First-principles data

When tantalum substituting for zirconium (11-fold site) in Hf2Zr7 (space group P-62m) (substitution level 1/21) is calculated with HSE06 hybrid DFT, the density of states N(E) averaged over approximately E_F ± 0.4 eV is 0.847 states/eV per atom.

We ran optB86b-vdW on Si substituting for Ge in LaIr2GeP (space group Cmme) (1 in 6) and found that its density of states N(E) averaged over approximately E_F ± 0.4 eV is 0.557 states/eV per atom.

When L12 Ni3Ge (space group Pm-3m) is calculated with DFT (PBEsol), the density of states N(E) averaged over approximately E_F ± 0.4 eV is 0.683 states/eV per atom.

When beryllium substituting for germanium in Mn3Ge (space group P63/mmc) (doped with 16.7% beryllium) is calculated with r2SCAN meta-GGA, the density of states N(E) averaged over approximately E_F ± 0.4 eV is 0.689 states/eV per atom, the spin polarization around the Fermi energy is -34.71 %, the net spin magnetisation per cell is 60.9 μ_B and the maximum atom-resolved spin moment is 3.506 μ_B.

We ran HSE06 hybrid DFT on Si4C3Ge (space group Pmn21) and found that its density of states N(E) averaged over approximately E_F ± 0.4 eV is 0.092 states/eV per atom.

When a neutral platinum self-interstitial in SrZr2Pt2 (space group I4/mmm) (25 atoms per supercell) is calculated with vdW-DF3-opt2, the density of states N(E) averaged over approximately E_F ± 0.4 eV is 0.587 states/eV per atom.

We ran r2SCAN meta-GGA on a neutral yttrium vacancy defect (4-fold site) in Y3Zn (space group P4/mmm) (32 atoms per supercell) and found that its density of states N(E) averaged over approximately E_F ± 0.4 eV is 1.240 states/eV per atom.

When Mg7Ga4 (space group P-6m2) is calculated with r²SCAN+SOC, the density of states N(E) averaged over approximately E_F ± 0.4 eV is 0.279 states/eV per atom.

When L12 NbRu3 (space group Pm-3m) is calculated with DFT-LDA, the density of states N(E) averaged over approximately E_F ± 0.4 eV is 1.096 states/eV per atom.

We ran AM05 on cobalt substituting for iron in LaFeSn3 (space group I4mm) (substitution level 1/5) and found that its density of states N(E) averaged over approximately E_F ± 0.4 eV is 0.562 states/eV per atom.

When molybdenum substituting for indium in D019 Ni3In (substitution level 1/6) is calculated with r2SCAN meta-GGA, the density of states N(E) averaged over approximately E_F ± 0.4 eV is 1.014 states/eV per atom, the spin polarization around the Fermi energy is -5.66 %, the net spin magnetisation per cell is 0.593 μ_B and the maximum atom-resolved spin moment is 0.083 μ_B.

We ran DFT-LDA on Co2NiCuAl4 (space group Amm2) and found that its density of states N(E) averaged over approximately E_F ± 0.4 eV is 0.501 states/eV per atom.

We ran r2SCAN meta-GGA on a neutral antimony vacancy defect (next to 3 Sn) in BaGaSnSb3 (space group P21/m) (24 atoms per supercell) and found that its density of states N(E) averaged over approximately E_F ± 0.4 eV is 0.262 states/eV per atom.

When bismuth substituting for tin in TiRuIrSn (space group I-4m2) (substitution level 1/8) is calculated with HSE06 hybrid DFT, the density of states N(E) averaged over approximately E_F ± 0.4 eV is 0.248 states/eV per atom.

When a sheet of NbAsSe5 is calculated with HSE12s, the density of states N(E) averaged over approximately E_F ± 0.4 eV is 0.291 states/eV per atom.

We ran HISS on iodine substituting for selenium (site 1 of 4) in TaMoS2Se2 (space group P3m1) (substitution level 1/12) and found that its density of states N(E) averaged over approximately E_F ± 0.4 eV is 0.329 states/eV per atom.